Q: What does PET-OMAD-S (machine-learned potential) give for Nb6BC3 (No. 38)?
A: The bulk modulus is 253 GPa.

Q: What does DFT-LDA give for a neutral O vacancy (VO) (next to 2 Nb) in Sr2TiNbO6 (No. 123) (30-atom supercell)?
A: The mean outward shift of the defect site's first shell of neighbours is -0.103 Å and the largest shift of a host atom is 0.167 Å.

Q: What does DFT (PBEsol) give for Cd-site Ag (AgCd) in ordered Mg0.5Cd0.5SnP2 (No. 82) (1 of 4 replaced)?
A: The theoretical widest gap near the Fermi level is 0.799 eV and the theoretical gap between filled and empty levels is 0.000 eV.

Q: What does DFT (r2SCAN) give for a neutral Ba vacancy (VBa) in Ba2ZnWO6 (No. 225) (40-atom supercell)?
A: The net spin moment of the cell is 2.001 μB and the largest spin moment on one atom is 0.107 μB.

Q: What does DFT (PBEsol) give for the (010) IrPtSi2 surface (No. 11) (3.5 Å slab)?
A: The mean distance to the nearest neighbour is 2.346 Å, the distance between the film's outermost nuclei is 2.421 Å and the shortest distance between two atoms is 2.335 Å.

Task: estimate the DFT-LDA result for Br-site Cl (ClBr) in ordered AgBr0.5I0.5 (No. 160) (1 of 7 replaced).
Answer: theoretical widest gap near the Fermi level 0.744 eV and theoretical gap between filled and empty levels 0.744 eV

Task: estimate the revPBE result for α-CsCl (No. 221).
Answer: mean electron effective mass 0.44 electron masses

Q: What does DFT-LDA give for the (001) Na4OBr2 surface (No. 139) (21.8 Å slab)?
A: The ionization potential is 4.48 eV.

Q: What does DFT (PBEsol) give for a nanosheet of WTiTe4?
A: The formation energy is -0.26 eV per atom.

Task: estimate the PET-OMAD-S (machine-learned potential) result for CaMgC2N4 (C2/m).
Answer: shear modulus (Hill average) 23.44 GPa and Young's modulus (Hill average) 64.40 GPa

Task: estimate the rVV10 result for a sheet of GeSb2Se2Te2 (R3m) (1 layer).
Answer: theoretical band gap 0.44 eV

Task: estimate the DFT (PBEsol) result for the (110) LaSb2 surface (No. 64) (6.7 Å slab).
Answer: density of states within about 0.2 eV of the Fermi level 0.398 states/eV per atom